Calculated properties

Co7Ni3 (No. 12) / SevenNet-l3i5 (machine-learned potential) / lowest optical phonon frequency at Γ (imaginary shown as negative): 108.9 cm⁻¹
Fe3Pd2Ni (Imma) / DFT-PBEsol / magnetization M: 1.62 μ_B/atom
CSe2 (P42/mnm), at 0.5 GPa / rVV10 / average electron effective mass: 0.75 mₑ
Fe2TlTe3 (No. 63), ↑↑ spin arrangement / DFT-r2SCAN / magnetization M: 0.96 μ_B/atom
Hf2BiSb3 (No. 42) / DFT-r2SCAN / N(E) within ~0.2 eV of E_F: 0.233 states/eV per atom
CuAlSnSe4 (I-4) / DFT-r2SCAN / median of the energy distribution of optical transitions: 4.541 eV
bromide of Millon's base (Hg2NBr) / PET-MAD-S 1.6 (machine-learned potential) / formation energy from the elements: 0.07 eV/atom; vs measured: Hg2NBr (phase not stated): formation enthalpy = 15 kcal/mol
Ge4Sn4S2Te5Se (No. 10), +3% (001) biaxial strain / DFT-r2SCAN (remark: doubtful) / avg. in-plane stress (+ = tension): 2.313 GPa
Au3Ni4In2 (No. 12), -1% (001) biaxial strain / PET-OMAD-S (machine-learned potential) / energy relative to the unstrained structure: 2.103 meV/atom / avg. in-plane stress (+ = tension): -2.354 GPa
Co6PdNi5 (No. 71) / MACE-MPA-0 (machine-learned potential) / Hill shear modulus: 107.7 GPa / Hill Young's modulus E_H: 276.5 GPa / Poisson's ratio (Voigt–Reuss–Hill average): 0.283 / v_L (polycrystal): 6.238 km s⁻¹ / transverse sound velocity v_t of the polycrystalline aggregate: 3.430 km s⁻¹ / elastic Debye temperature θ_D: 506.0 K
Nb2Ni (Fmmm) / PET-OMat-S (machine-learned potential) / bulk modulus B: 176 GPa
Sr3IrO6 (No. 225) / DFT-PBEsol / magnetization M: 0.21 μ_B/atom